First-principles data

## Cu9Nb8O24 in C2/m
r2SCAN meta-GGA results
volume: 13.7 Å³/atom